Compound	Symmetry	Functional	Remark	Mixing energy relative to Ag3SbTe4 and Cu3SbTe4 in the C2/m structure [meV per atom]
Ag2CuSbTe4	Cmmm	DFT-HSE06	doubtful: the cell and its end members may not have kept one structure	15.62
AgCu2SbTe4	C2/m	DFT-PBEsol	doubtful: the cell and its end members may not have kept one structure	17.25